First-principles data

DFT (PBEsol) predicts that a neutral missing Mo atom (next to 2 Mo and 6 Ru) in W3Mo3Ru7 (R3m) (52-atom host supercell) has a density of states within about 0.4 eV of the Fermi level of 1.012 states/eV per atom.
HISS gives a neutral missing vanadium atom (site 3 of 3) in ordered V3W0.5Mo0.5 (P4/mmm) (32-atom host supercell) a density of states within about 0.4 eV of the Fermi level of 0.945 states/eV per atom.